Relaxed structures from a DFT study of N on O's site next to Ta on Hf's site in HfO2 (P21/c)

They can include metastable forms and reference structures, such as a clean host or a free molecule. Learned potentials proposed many of the starting structures, and made any amorphous part.

A periodic cell (Hf47NO95Ta, charge +2), relaxed in HSE06:
144
Lattice="-4.2489 10.3633 -5.2169 4.2489 10.3633 5.2169 11.0918 -5.1816 -5.2374" pbc="T T T"
Hf 7.649 5.282 -8.983
O 6.224 6.495 -7.923
O 6.649 9.059 -7.75
O 6.662 3.873 -7.708
O 8.801 6.475 -7.527
O 8.499 0.919 -7.055
O 8.486 11.247 -7.071
O 3.379 6.08 -7.048
Hf 5.066 10.165 -6.759
Hf 5.061 4.973 -6.731
Hf 7.297 2.385 -6.304
Hf 2.19 7.572 -6.317
Hf 7.278 7.633 -6.334
O 9.047 -1.715 -6.023
O 3.883 3.491 -5.985
O 8.957 3.616 -6.004
O -1.22 8.662 -6.002
O 3.908 8.66 -6.014
O 8.991 8.716 -6.02
O 10.962 -3.937 -5.354
O 10.851 1.264 -5.352
O 10.869 6.425 -5.389
O 5.74 1.26 -5.333
O 0.633 6.454 -5.342
O 5.748 6.459 -5.34
O 5.734 11.614 -5.347
O 10.851 11.617 -5.345
O 0.578 11.677 -5.281
O 6.197 3.927 -5.098
O 1.101 9.131 -5.11
O 6.243 9.085 -5.138
O 8.151 6.742 -4.646
O 8.07 1.711 -4.459
O 8.054 12.043 -4.46
O 2.948 6.877 -4.418
O 2.956 12.071 -4.441
Hf 9.772 7.979 -4.178
Hf 9.727 13.14 -4.152
Hf 9.776 -2.366 -4.14
Hf 4.642 2.797 -4.12
Hf 9.759 2.831 -4.149
Hf -0.468 7.98 -4.147
Hf 4.651 7.973 -4.136
Hf 4.664 13.177 -4.138
Ta -0.448 13.195 -4.01
Hf 6.869 0.222 -3.706
Hf 11.986 0.238 -3.726
Hf 1.767 5.397 -3.7
Hf 6.878 5.395 -3.715
Hf 11.986 5.397 -3.723
Hf 1.8 10.586 -3.713
Hf 6.874 10.567 -3.702
Hf 11.985 10.579 -3.712
N -2.119 12.097 -3.71
Hf 6.881 15.766 -3.713
O 8.583 -0.883 -3.421
O 8.555 4.269 -3.376
O -1.684 9.429 -3.365
O 8.559 9.416 -3.397
O 3.487 9.482 -3.416
O 3.468 14.654 -3.398
O 8.593 14.657 -3.403
O 3.425 4.231 -3.318
O 10.422 1.348 -2.75
O 10.431 6.521 -2.759
O 5.298 1.334 -2.705
O 0.215 6.52 -2.728
O 5.287 6.479 -2.719
O 0.275 11.748 -2.742
O 5.315 11.688 -2.732
O 10.42 11.707 -2.732
O 5.317 16.882 -2.736
O 5.785 -1.32 -2.498
O 0.663 3.843 -2.502
O 5.776 3.855 -2.474
O 10.894 3.862 -2.523
O 0.671 9.047 -2.495
O 5.793 9.012 -2.516
O 10.908 9.038 -2.514
O 0.641 14.176 -2.522
O 5.795 14.21 -2.505
O 7.666 6.139 -1.896
O 7.621 0.901 -1.833
O 2.489 5.995 -1.769
O 12.747 6.067 -1.844
O 2.519 11.22 -1.806
O 7.64 11.258 -1.844
O 2.515 16.419 -1.825
O 2.462 0.885 -1.728
Hf -0.826 10.12 -1.557
Hf 4.206 -0.191 -1.505
Hf 4.21 4.941 -1.49
Hf -0.911 4.991 -1.525
Hf 9.334 4.977 -1.538
Hf 4.235 10.144 -1.528
Hf 9.335 10.138 -1.534
Hf 4.239 15.336 -1.532
Hf -0.895 15.366 -1.505
Hf 1.255 2.427 -1.155
Hf 6.439 2.386 -1.08
Hf 11.538 2.376 -1.116
Hf 1.348 7.548 -1.083
Hf 6.448 7.561 -1.097
Hf 11.565 7.56 -1.107
Hf 1.362 12.729 -1.075
Hf 6.443 12.732 -1.09
Hf 1.337 17.91 -1.095
O 8.126 3.516 -0.779
O 13.246 3.467 -0.819
O 3.062 8.625 -0.817
O 8.14 8.684 -0.771
O 3.046 13.841 -0.802
O 3.013 3.328 -0.6
O 4.89 6.43 -0.119
O 10.01 6.45 -0.129
O 4.877 11.623 -0.12
O 0.267 3.919 0.11
O 5.308 3.911 0.149
O 10.47 3.922 0.096
O 0.245 9.096 0.094
O 5.361 9.111 0.111
O 10.479 9.106 0.103
O 0.24 14.279 0.106
O 5.356 14.297 0.112
O 0.202 19.426 0.087
O 2.076 6.906 0.795
O 7.21 6.881 0.772
O 12.349 6.871 0.768
O 2.076 12.079 0.795
O 7.189 12.058 0.8
O 2.081 17.241 0.777
Hf 3.8 7.984 1.077
Hf 8.907 8.007 1.085
Hf 3.782 13.176 1.066
Hf 6.035 5.414 1.515
Hf 6.005 10.571 1.529
O 2.699 4.365 1.779
O 2.61 9.483 1.8
O 7.711 9.491 1.846
O 2.609 14.676 1.817
O 4.46 6.515 2.495
O 4.433 11.707 2.48
O 4.917 9.029 2.715
Hf 3.338 10.127 3.667

A periodic cell (Hf47NO95Ta, charge +3, net moment 1 μB), relaxed in HSE06:
144
Lattice="-4.2489 10.3633 -5.2169 4.2489 10.3633 5.2169 11.0918 -5.1816 -5.2374" pbc="T T T"
Hf 7.658 5.33 -8.91
O 6.149 6.504 -7.948
O 6.647 3.859 -7.723
O 6.654 9.028 -7.746
O 8.536 6.161 -7.181
O 8.46 0.907 -7.06
O 8.519 11.216 -7.107
O 3.362 6.043 -7.04
Hf 5.091 10.143 -6.75
Hf 5.061 4.96 -6.736
Hf 7.28 2.393 -6.302
Hf 2.213 7.537 -6.315
Hf 7.311 7.562 -6.326
O 9.041 -1.71 -6.032
O 3.889 3.456 -5.996
O 8.991 3.521 -6.019
O -1.167 8.622 -6.033
O 3.915 8.642 -6.037
O 9.01 8.682 -6.014
O 10.876 6.431 -5.378
O 5.743 11.627 -5.358
O 10.851 11.6 -5.361
O 10.921 -3.88 -5.316
O 10.845 1.249 -5.344
O 5.727 1.265 -5.328
O 0.633 6.447 -5.335
O 5.749 6.439 -5.344
O 0.692 11.674 -5.323
O 6.2 3.921 -5.104
O 1.126 9.127 -5.113
O 6.226 9.106 -5.127
N -1.807 11.723 -4.676
O 8.085 6.847 -4.483
O 8.063 12.043 -4.471
O 8.056 1.717 -4.445
O 2.95 6.891 -4.431
O 2.968 12.094 -4.428
Hf 4.67 7.979 -4.156
Hf 9.762 7.984 -4.152
Hf 9.736 13.151 -4.154
Hf 9.728 -2.382 -4.128
Hf 4.632 2.791 -4.122
Hf 9.764 2.823 -4.146
Hf -0.476 7.986 -4.138
Ta -0.331 13.222 -4.145
Hf 4.677 13.176 -4.143
Hf 6.879 0.228 -3.719
Hf 11.964 0.22 -3.715
Hf 1.758 5.42 -3.715
Hf 6.881 5.389 -3.71
Hf 12.003 5.39 -3.721
Hf 1.794 10.595 -3.706
Hf 6.872 10.57 -3.706
Hf 11.963 10.584 -3.725
Hf 6.867 15.757 -3.715
O 8.584 -0.868 -3.424
O 3.441 4.282 -3.383
O 8.581 4.292 -3.397
O 8.567 9.448 -3.388
O -1.677 9.466 -3.405
O 3.476 9.489 -3.438
O 3.485 14.685 -3.418
O 8.582 14.654 -3.415
O 0.178 11.791 -2.802
O 5.283 1.319 -2.701
O 10.44 1.33 -2.749
O 0.189 6.538 -2.725
O 5.298 6.492 -2.734
O 10.454 6.513 -2.744
O 5.306 11.689 -2.738
O 10.402 11.706 -2.736
O 5.306 16.887 -2.733
O 5.79 -1.334 -2.495
O 5.775 3.846 -2.484
O 0.623 3.893 -2.522
O 10.916 3.851 -2.521
O 5.78 9.012 -2.52
O 10.9 9.037 -2.513
O 0.652 9.07 -2.508
O 0.674 14.213 -2.537
O 5.791 14.206 -2.505
O 7.628 0.88 -1.833
O 2.486 6.037 -1.812
O 7.645 6.092 -1.836
O 12.791 6.086 -1.845
O 2.474 11.229 -1.826
O 7.616 11.252 -1.819
O 2.501 16.414 -1.809
Hf 4.21 4.992 -1.557
Hf 4.199 10.137 -1.57
Hf 4.333 -0.244 -1.453
Hf -0.96 5.024 -1.542
Hf 9.355 4.981 -1.538
Hf -0.915 10.151 -1.538
Hf 9.33 10.155 -1.533
Hf -0.876 15.321 -1.509
Hf 4.236 15.339 -1.534
Hf 6.503 2.38 -1.116
Hf 11.563 2.366 -1.121
Hf 1.189 2.566 -1.113
Hf 1.309 7.569 -1.098
Hf 6.457 7.554 -1.113
Hf 11.56 7.563 -1.111
Hf 1.339 12.744 -1.077
Hf 6.435 12.74 -1.093
Hf 1.341 17.924 -1.088
O 8.161 3.503 -0.796
O 13.276 3.463 -0.837
O 3.029 8.631 -0.815
O 3.047 13.834 -0.801
O 2.47 0.851 -0.718
O 3.045 3.4 -0.745
O 8.112 8.719 -0.735
O 4.903 6.423 -0.13
O 9.975 6.471 -0.121
O 4.851 11.605 -0.145
O 0.259 3.917 0.109
O 5.314 3.905 0.149
O 10.49 3.93 0.085
O 0.246 9.093 0.11
O 5.324 9.088 0.06
O 10.467 9.113 0.106
O 0.246 14.278 0.098
O 5.35 14.291 0.106
O 0.217 19.453 0.103
O 2.091 6.842 0.776
O 12.304 6.886 0.774
O 7.179 6.957 0.816
O 2.104 12.068 0.788
O 2.061 17.269 0.793
O 7.142 12.067 0.872
Hf 3.767 7.954 1.067
Hf 8.896 8.025 1.098
Hf 3.782 13.188 1.055
Hf 5.947 10.489 1.377
Hf 6.053 5.439 1.532
O 2.604 4.08 1.759
O 2.65 9.494 1.807
O 2.593 14.681 1.794
O 7.675 9.6 1.941
O 4.437 6.506 2.484
O 4.667 11.7 2.531
O 4.959 9.044 2.703
Hf 3.37 10.134 3.697

A periodic cell (Hf47NO95Ta, charge +1, net moment 1 μB), relaxed in HSE06:
144
Lattice="-4.2489 10.3633 -5.2169 4.2489 10.3633 5.2169 11.0918 -5.1816 -5.2374" pbc="T T T"
Hf 7.7 5.359 -8.903
O 6.164 6.516 -7.948
O 6.644 3.839 -7.716
O 6.663 9.027 -7.732
O 8.502 11.212 -7.074
O 8.483 0.867 -7.036
O 8.451 6.021 -7.007
O 3.365 6.052 -7.034
Hf 5.089 10.142 -6.752
Hf 5.077 4.965 -6.74
Hf 7.302 2.369 -6.308
Hf 2.197 7.558 -6.314
Hf 7.305 7.555 -6.31
O 9.039 -1.727 -6.037
O 3.906 3.464 -6.015
O 9.032 3.453 -6.042
O -1.201 8.642 -6.025
O 3.912 8.645 -6.03
O 9.03 8.643 -6.043
O 10.86 6.433 -5.366
O 10.884 -3.927 -5.338
O 10.858 1.245 -5.342
O 5.738 1.254 -5.333
O 5.738 6.438 -5.336
O 0.625 6.45 -5.334
O 5.741 11.619 -5.348
O 10.853 11.607 -5.346
O 0.57 11.679 -5.307
O 6.219 3.922 -5.106
O 1.105 9.139 -5.118
O 6.221 9.105 -5.116
O 8.052 1.72 -4.425
O 2.935 6.906 -4.423
O 8.05 6.909 -4.422
N -2.078 12.109 -4.356
O 2.931 12.08 -4.433
O 8.055 12.065 -4.446
Hf 9.767 -2.382 -4.147
Hf 4.651 2.805 -4.132
Hf 9.766 2.808 -4.145
Hf -0.46 7.996 -4.138
Hf 4.653 7.99 -4.141
Hf 9.768 7.987 -4.148
Ta -0.402 13.218 -4.123
Hf 4.659 13.168 -4.144
Hf 9.755 13.16 -4.144
Hf 6.878 0.212 -3.705
Hf 11.969 0.215 -3.726
Hf 1.759 5.404 -3.7
Hf 6.879 5.399 -3.704
Hf 11.992 5.391 -3.713
Hf 1.765 10.584 -3.696
Hf 6.873 10.575 -3.704
Hf 11.993 10.578 -3.705
Hf 6.876 15.757 -3.708
O 8.599 -0.871 -3.426
O 3.472 4.306 -3.403
O 8.596 4.313 -3.426
O -1.637 9.516 -3.425
O 3.474 9.496 -3.416
O 8.593 9.489 -3.423
O 3.48 14.671 -3.414
O 8.591 14.666 -3.418
O 0.192 11.777 -2.768
O 5.311 1.334 -2.715
O 10.435 1.327 -2.745
O 0.198 6.53 -2.72
O 5.31 6.52 -2.729
O 10.428 6.513 -2.743
O 5.303 11.696 -2.731
O 10.424 11.696 -2.733
O 5.309 16.879 -2.731
O 5.792 -1.333 -2.506
O 10.903 3.841 -2.512
O 0.684 3.858 -2.499
O 5.789 3.854 -2.488
O 5.785 9.032 -2.502
O 10.906 9.027 -2.516
O 0.665 9.052 -2.5
O 0.655 14.204 -2.529
O 5.79 14.208 -2.506
O 2.503 0.874 -1.779
O 7.621 0.872 -1.816
O 12.737 6.049 -1.825
O 2.506 6.055 -1.813
O 7.621 6.056 -1.814
O 2.484 11.225 -1.807
O 7.621 11.241 -1.822
O 2.501 16.411 -1.804
Hf 4.222 -0.212 -1.528
Hf -0.892 4.965 -1.525
Hf 4.227 4.992 -1.54
Hf 9.34 4.968 -1.537
Hf -0.912 10.145 -1.519
Hf 4.219 10.148 -1.527
Hf 9.338 10.149 -1.538
Hf -0.88 15.332 -1.502
Hf 4.232 15.331 -1.527
Hf 1.339 2.387 -1.098
Hf 6.454 2.374 -1.1
Hf 11.564 2.366 -1.108
Hf 1.326 7.562 -1.087
Hf 6.453 7.565 -1.095
Hf 11.562 7.555 -1.104
Hf 1.34 12.74 -1.075
Hf 6.443 12.736 -1.091
Hf 1.329 17.923 -1.079
O 3.102 3.463 -0.759
O 8.153 3.469 -0.811
O 13.275 3.453 -0.822
O 3.045 8.64 -0.802
O 8.163 8.653 -0.805
O 3.046 13.827 -0.806
O 4.895 6.433 -0.117
O 9.994 6.439 -0.127
O 4.873 11.62 -0.118
O 0.267 3.91 0.118
O 5.345 3.911 0.147
O 10.472 3.918 0.096
O 0.244 9.097 0.116
O 5.354 9.108 0.112
O 10.48 9.107 0.098
O 0.251 14.289 0.104
O 5.354 14.294 0.106
O 0.233 19.456 0.121
O 2.09 6.863 0.79
O 7.195 6.916 0.8
O 12.306 6.895 0.785
O 2.074 12.082 0.802
O 7.18 12.082 0.806
O 2.069 17.276 0.811
Hf 3.79 7.984 1.084
Hf 8.916 7.996 1.078
Hf 3.795 13.17 1.083
Hf 6.038 5.424 1.525
Hf 6.007 10.574 1.521
O 2.635 4.204 1.766
O 2.615 9.482 1.81
O 7.729 9.499 1.812
O 2.621 14.677 1.805
O 4.44 6.503 2.494
O 4.447 11.699 2.497
O 4.925 9.025 2.724
Hf 3.359 10.146 3.698

A periodic cell (Hf47NO95Ta), relaxed in HSE06:
144
Lattice="-4.2489 10.3633 -5.2169 4.2489 10.3633 5.2169 11.0918 -5.1816 -5.2374" pbc="T T T"
Hf 7.738 5.401 -8.923
O 6.163 6.517 -7.95
O 6.637 3.831 -7.721
O 6.661 9.031 -7.735
O 8.49 11.219 -7.058
O 8.483 0.868 -7.04
O 8.445 6.002 -6.991
O 3.365 6.053 -7.034
Hf 5.087 4.966 -6.752
Hf 5.083 10.147 -6.755
Hf 7.304 2.371 -6.316
Hf 2.191 7.556 -6.311
Hf 7.307 7.554 -6.322
O 9.034 8.634 -6.06
O 9.027 -1.721 -6.036
O 9.031 3.446 -6.034
O 3.906 3.467 -6.024
O -1.203 8.646 -6.022
O 3.909 8.643 -6.029
O 10.845 -3.927 -5.35
O 10.855 6.439 -5.366
O 10.856 11.616 -5.351
O 5.738 1.256 -5.341
O 10.856 1.256 -5.346
O 0.626 6.442 -5.336
O 5.736 6.439 -5.338
O 5.742 11.621 -5.347
O 0.6 11.658 -5.326
O 6.219 3.925 -5.114
O 1.103 9.128 -5.114
O 6.219 9.108 -5.121
O 8.047 1.72 -4.424
O 2.932 6.904 -4.415
O 8.044 6.917 -4.423
N -2.124 12.12 -4.351
O 2.94 12.082 -4.43
O 8.054 12.077 -4.438
Hf 9.768 7.988 -4.154
Ta -0.578 13.129 -4.16
Hf 9.773 -2.377 -4.148
Hf 4.652 2.808 -4.141
Hf 9.766 2.806 -4.146
Hf -0.459 7.993 -4.134
Hf 4.65 7.992 -4.142
Hf 4.656 13.172 -4.146
Hf 9.769 13.17 -4.147
Hf 6.873 0.215 -3.701
Hf 11.982 0.221 -3.723
Hf 1.761 5.392 -3.693
Hf 6.877 5.402 -3.71
Hf 11.99 5.399 -3.718
Hf 1.753 10.597 -3.705
Hf 6.874 10.579 -3.709
Hf 11.993 10.579 -3.711
Hf 6.875 15.761 -3.707
O 8.593 -0.872 -3.423
O 3.476 4.304 -3.404
O 8.596 4.318 -3.432
O -1.644 9.476 -3.396
O 3.472 9.501 -3.423
O 8.594 9.493 -3.431
O 3.475 14.67 -3.418
O 8.588 14.672 -3.426
O 0.174 11.744 -2.765
O 5.305 1.338 -2.724
O 10.426 1.33 -2.741
O 0.199 6.522 -2.721
O 5.305 6.517 -2.727
O 10.422 6.516 -2.746
O 5.306 11.699 -2.734
O 10.422 11.691 -2.739
O 5.305 16.879 -2.732
O 5.784 -1.334 -2.503
O 0.681 3.847 -2.493
O 10.901 3.843 -2.513
O 5.794 3.854 -2.508
O 0.675 9.042 -2.5
O 5.783 9.031 -2.507
O 10.902 9.027 -2.514
O 0.654 14.202 -2.508
O 5.786 14.211 -2.507
O 2.503 0.872 -1.822
O 7.613 0.872 -1.813
O 2.501 6.037 -1.795
O 12.727 6.049 -1.825
O 7.618 6.055 -1.82
O 2.484 11.234 -1.815
O 7.619 11.237 -1.823
O 2.496 16.408 -1.81
Hf 4.217 -0.209 -1.53
Hf -0.888 4.963 -1.523
Hf 4.242 4.98 -1.528
Hf 9.338 4.968 -1.54
Hf -0.907 10.14 -1.52
Hf 9.337 10.148 -1.539
Hf 4.215 10.151 -1.536
Hf -0.876 15.331 -1.522
Hf 4.218 15.331 -1.531
Hf 1.337 2.36 -1.066
Hf 6.435 2.389 -1.088
Hf 11.562 2.37 -1.105
Hf 1.329 7.561 -1.089
Hf 6.445 7.56 -1.092
Hf 11.558 7.558 -1.101
Hf 1.325 12.749 -1.095
Hf 6.441 12.74 -1.096
Hf 1.331 17.921 -1.088
O 3.091 3.435 -0.79
O 8.159 3.468 -0.815
O 13.275 3.456 -0.824
O 3.046 8.643 -0.811
O 8.158 8.647 -0.812
O 3.044 13.825 -0.806
O 4.875 6.444 -0.119
O 9.989 6.438 -0.129
O 4.871 11.622 -0.123
O 0.245 3.933 0.112
O 5.347 3.924 0.105
O 10.473 3.924 0.097
O 0.241 9.106 0.113
O 5.353 9.11 0.103
O 10.468 9.107 0.1
O 0.245 14.292 0.112
O 5.354 14.29 0.108
O 0.24 19.468 0.113
O 2.071 6.903 0.8
O 7.182 6.896 0.794
O 12.299 6.903 0.788
O 2.068 12.087 0.8
O 7.185 12.081 0.789
O 2.074 17.264 0.8
Hf 3.791 7.989 1.082
Hf 8.899 7.987 1.076
Hf 3.79 13.167 1.085
Hf 5.998 5.381 1.513
Hf 6.006 10.58 1.514
O 2.663 4.314 1.757
O 2.613 9.493 1.802
O 7.725 9.491 1.802
O 2.618 14.674 1.807
O 4.441 6.515 2.492
O 4.439 11.692 2.493
O 4.923 9.027 2.716
Hf 3.357 10.147 3.693

A periodic cell (Hf47NO95Ta, charge +1, net moment 1 μB), relaxed in HSE06:
144
Lattice="-4.2489 10.3633 -5.2169 4.2489 10.3633 5.2169 11.0918 -5.1816 -5.2374" pbc="T T T"
Ta 7.763 5.446 -8.911
O 6.23 6.491 -8.006
O 6.693 3.885 -7.711
O 6.636 9.02 -7.728
O 8.46 6.032 -7.059
O 8.487 11.239 -7.053
O 8.477 0.863 -7.04
O 3.387 6.074 -7.049
Hf 5.081 10.153 -6.752
Hf 5.08 4.957 -6.744
Hf 7.312 2.376 -6.311
Hf 2.192 7.562 -6.313
Hf 7.304 7.576 -6.307
O 9.035 -1.742 -6.049
O 3.905 3.47 -6.022
O 9.032 3.456 -6.044
O -1.172 8.618 -6.046
O 9.022 8.643 -6.041
O 3.908 8.65 -6.029
O 10.853 1.238 -5.352
O 5.742 6.443 -5.363
O 10.839 6.435 -5.356
O 10.856 11.627 -5.354
O 10.896 -4.021 -5.33
O 5.737 1.255 -5.338
O 0.616 6.448 -5.332
O 0.615 11.623 -5.333
O 5.745 11.624 -5.349
O 6.216 3.922 -5.111
O 1.109 9.112 -5.11
O 6.221 9.107 -5.118
O 8.051 1.718 -4.43
O 2.937 6.893 -4.43
O 8.05 6.899 -4.439
O -2.21 12.039 -4.379
O 2.932 12.084 -4.425
O 8.052 12.085 -4.443
Hf 9.744 -2.365 -4.154
Hf -0.464 7.985 -4.151
Hf 4.649 2.804 -4.137
Hf 9.767 2.8 -4.147
Hf 4.648 7.988 -4.142
Hf 9.76 7.999 -4.148
Hf -0.44 13.177 -4.126
Hf 4.655 13.17 -4.146
Hf 9.762 13.179 -4.125
Hf 6.865 0.218 -3.709
Hf 11.986 0.206 -3.715
Hf 1.758 5.397 -3.703
Hf 6.874 5.395 -3.707
Hf 11.959 5.405 -3.738
Hf 1.76 10.581 -3.704
Hf 6.871 10.585 -3.707
Hf 11.981 10.587 -3.717
Hf 6.872 15.76 -3.706
O 8.587 -0.876 -3.431
O 3.468 4.299 -3.409
O 8.595 4.309 -3.429
O -1.693 9.538 -3.423
O 3.47 9.488 -3.419
O 8.589 9.499 -3.427
O 3.483 14.676 -3.425
O 8.588 14.664 -3.405
O 5.305 1.333 -2.729
O 10.426 1.333 -2.738
O 0.189 6.515 -2.731
O 5.303 6.51 -2.738
O 10.411 6.525 -2.741
O 0.178 11.696 -2.726
O 5.301 11.697 -2.733
O 10.422 11.717 -2.729
O 5.312 16.878 -2.73
O 5.787 -1.333 -2.511
O 0.671 3.839 -2.501
O 5.783 3.846 -2.502
O 10.909 3.851 -2.515
O 0.63 9.028 -2.514
O 5.783 9.03 -2.507
O 10.898 9.04 -2.516
O 0.672 14.208 -2.508
O 5.792 14.211 -2.509
O 12.72 6.068 -1.857
O 2.499 0.871 -1.81
O 7.616 0.872 -1.824
O 2.494 6.043 -1.812
O 7.616 6.053 -1.822
O 2.488 11.224 -1.81
O 7.618 11.246 -1.825
O 2.502 16.401 -1.811
Hf 4.222 -0.215 -1.535
Hf -0.898 4.965 -1.533
Hf 4.212 4.96 -1.531
Hf 9.332 4.965 -1.538
Hf -0.888 10.145 -1.514
Hf 4.214 10.145 -1.532
Hf 9.328 10.154 -1.536
Hf -0.888 15.336 -1.526
Hf 4.223 15.33 -1.535
Hf 1.321 2.372 -1.108
Hf 6.442 2.374 -1.097
Hf 11.564 2.377 -1.103
Hf 1.321 7.549 -1.095
Hf 6.44 7.557 -1.1
Hf 11.535 7.567 -1.107
Hf 1.327 12.741 -1.092
Hf 6.435 12.739 -1.096
Hf 1.336 17.922 -1.108
O 3.03 3.442 -0.789
O 8.159 3.462 -0.815
O 13.317 3.472 -0.815
O 3.039 8.632 -0.82
O 8.157 8.648 -0.814
O 3.046 13.818 -0.82
O 4.872 6.436 -0.127
O 9.987 6.439 -0.127
O 4.869 11.62 -0.121
O 0.239 3.888 0.114
O 5.345 3.922 0.109
O 10.477 3.926 0.094
O 0.239 9.103 0.104
O 5.346 9.105 0.11
O 10.473 9.103 0.095
O 0.237 14.292 0.108
O 5.35 14.294 0.101
N 0.392 19.505 0.253
O 2.066 6.891 0.792
O 7.181 6.906 0.792
O 12.31 6.882 0.765
O 2.058 12.091 0.794
O 7.179 12.08 0.791
O 2.052 17.298 0.81
Hf 3.782 7.976 1.067
Hf 8.898 7.989 1.074
Hf 3.779 13.175 1.068
Hf 6.016 5.398 1.512
Hf 6.009 10.58 1.513
O 2.601 4.288 1.808
O 2.596 9.499 1.771
O 7.721 9.494 1.794
O 2.614 14.69 1.788
O 4.443 6.511 2.481
O 4.431 11.706 2.491
O 4.894 9.033 2.731
Hf 3.302 10.167 3.622

A periodic cell (Hf47NO95Ta), relaxed in HSE06:
144
Lattice="-4.2489 10.3633 -5.2169 4.2489 10.3633 5.2169 11.0918 -5.1816 -5.2374" pbc="T T T"
Hf 7.739 5.4 -8.935
O 6.173 6.516 -7.959
O 6.651 3.849 -7.729
O 6.652 9.031 -7.732
O 8.489 11.246 -7.056
O 8.477 0.872 -7.046
O 3.368 6.06 -7.039
O 8.489 6.06 -7.05
Hf 5.083 4.965 -6.754
Hf 5.086 10.149 -6.761
Hf 7.299 2.374 -6.319
Hf 2.186 7.559 -6.315
Hf 7.308 7.558 -6.323
O 9.019 -1.719 -6.037
O 3.901 3.464 -6.035
O 9.015 3.465 -6.038
O -1.197 8.638 -6.026
O 3.894 8.667 -6.011
O 9.021 8.65 -6.039
O 10.858 -3.923 -5.359
O 10.843 1.259 -5.357
O 10.853 6.435 -5.354
O 10.853 11.618 -5.353
O 5.73 1.255 -5.346
O 0.626 6.438 -5.34
O 5.735 6.442 -5.345
O 0.627 11.616 -5.332
O 5.74 11.619 -5.343
O 6.209 3.924 -5.115
O 1.116 9.109 -5.099
O 6.219 9.103 -5.119
O 8.045 1.714 -4.436
O 2.934 6.904 -4.428
O 8.05 6.897 -4.436
O -2.173 12.084 -4.415
O 2.938 12.062 -4.417
O 8.049 12.083 -4.438
Hf 9.77 -2.373 -4.153
Hf 4.652 7.979 -4.151
Hf 9.768 7.985 -4.153
Hf 9.767 13.173 -4.151
Hf 4.639 2.803 -4.148
Hf 9.761 2.805 -4.149
Hf -0.463 7.99 -4.139
Hf -0.452 13.164 -4.135
Hf 4.647 13.159 -4.142
Hf 6.868 0.214 -3.707
Hf 12.002 0.227 -3.725
Hf 1.758 5.396 -3.704
Hf 6.873 5.401 -3.695
Hf 11.984 5.392 -3.711
Hf 1.778 10.562 -3.68
Hf 6.877 10.583 -3.718
Hf 11.984 10.579 -3.717
Hf 6.874 15.761 -3.713
O 8.585 -0.88 -3.421
O 3.472 4.31 -3.422
O 8.583 4.304 -3.424
O -1.635 9.495 -3.414
O 8.582 9.485 -3.429
O 3.475 14.666 -3.42
O 8.588 14.671 -3.423
O 3.5 9.481 -3.339
O 5.301 1.334 -2.734
O 10.423 1.334 -2.743
O 0.19 6.515 -2.726
O 5.306 6.535 -2.73
O 10.416 6.515 -2.739
O 5.274 11.646 -2.715
O 0.243 11.689 -2.713
O 10.418 11.698 -2.742
O 5.306 16.873 -2.735
O 5.783 -1.336 -2.506
O 0.673 3.849 -2.501
O 5.778 3.845 -2.505
O 10.894 3.848 -2.514
O 0.667 9.027 -2.5
O 10.897 9.029 -2.518
O 5.755 9.061 -2.515
O 0.674 14.204 -2.498
O 5.783 14.19 -2.515
O 2.5 0.868 -1.805
O 7.618 0.875 -1.825
O 7.607 6.04 -1.813
O 2.51 6.069 -1.827
O 12.729 6.054 -1.828
O 2.576 11.199 -1.762
O 7.619 11.242 -1.837
O 2.505 16.414 -1.813
Hf 4.209 -0.21 -1.534
Hf -0.898 4.963 -1.524
Hf 4.221 4.965 -1.53
Hf 9.319 4.969 -1.535
Hf -0.897 10.144 -1.521
Ta 4.262 10.097 -1.483
Hf 9.331 10.144 -1.542
Hf -0.889 15.33 -1.531
Hf 4.219 15.328 -1.536
Hf 1.335 2.37 -1.097
Hf 6.434 2.37 -1.094
Hf 11.555 2.382 -1.107
Hf 1.311 7.549 -1.098
Hf 6.414 7.59 -1.071
Hf 11.551 7.554 -1.103
Hf 1.344 12.728 -1.081
Hf 6.436 12.732 -1.107
Hf 1.327 17.918 -1.092
O 3.009 8.717 -0.854
O 3.047 3.466 -0.804
O 8.155 3.452 -0.804
O 13.269 3.469 -0.817
O 8.167 8.635 -0.823
O 3.036 13.835 -0.806
O 4.815 11.633 -0.187
O 4.864 6.415 -0.118
O 9.988 6.437 -0.126
N 5.299 9.159 0.019
O 0.241 3.93 0.111
O 5.36 3.913 0.108
O 10.464 3.922 0.1
O 0.233 9.104 0.111
O 10.469 9.107 0.098
O 0.246 14.282 0.107
O 5.35 14.286 0.1
O 0.241 19.47 0.112
O 2.078 6.905 0.759
O 7.179 6.903 0.797
O 12.302 6.896 0.781
O 2.061 12.09 0.809
O 7.154 12.086 0.776
O 2.07 17.264 0.799
Hf 3.818 8.014 1.064
Hf 8.896 7.989 1.072
Hf 3.782 13.175 1.08
Hf 6.005 5.396 1.514
Hf 5.987 10.556 1.48
O 2.619 4.311 1.8
O 2.601 9.484 1.807
O 7.728 9.498 1.792
O 2.611 14.675 1.805
O 4.45 6.523 2.489
O 4.439 11.696 2.469
O 4.923 9.03 2.722
Hf 3.355 10.148 3.685
